Calculated properties

[PBE+rVV10L] Sr3Zr3Sn2C2 (P-4m2) (remark: doubtful: it includes the strain energy of another functional's geometry): E_f = -0.2 eV per atom